Simulation summary

At the r2SCAN meta-GGA level, SrRuN<sub>2</sub> (P4/mmm) shows a density of 6.24 g/cm³, an energy relative to competing phases of 73 meV/atom, a cohesive energy of the solid of 4.83 eV per atom and a total density of states (TDOS) at E<sub>F</sub> of 0.41 per eV per atom. At the r²SCAN+D4 level, (Se<sub>5</sub>S<sub>3</sub>)(Br<sub>2</sub>)<sub>2</sub> (Cm) shows a density of 3.46 g/cm³ and an energy relative to competing phases of 102 meV/atom. At the r2SCAN meta-GGA level, Y4Rh4Si7 (Cmcm) shows a density of 6.02 g/cm³, an energy relative to competing phases of 37 meV/atom and a total density of states (TDOS) at E<sub>F</sub> of 0.41 per eV per atom. According to r²SCAN+D3, CaF2·3H2O (P1) has a density of 1.98 g/cm³. At the r2SCAN meta-GGA level, LiBH<sub>4</sub> (P6<sub>3</sub>mc) shows a density of 0.76 g/cm³, an energy relative to competing phases of 45 meV/atom and a cohesive energy of the solid of 3.18 eV per atom. In experiments on LiBH4 (Pnma), the density is 0.686 g/cm³. According to DFT (PBE), BaSc<sub>2</sub>Ac<sub>2</sub>O<sub>7</sub> (I4/mmm) has a density of 7.16 g/cm³ and a cohesive energy of the solid of 6.62 eV per atom. At the r2SCAN meta-GGA level, Ruddlesden–Popper antiperovskite Li<sub>7</sub>O<sub>2</sub>Br<sub>3</sub> shows a density of 3.18 g/cm³, an energy relative to competing phases of 23 meV/atom and a cohesive energy of the solid of 3.57 eV per atom. At the r²SCAN+U level, CaFeF<sub>6</sub> (P-1) shows a density of 3.16 g/cm³.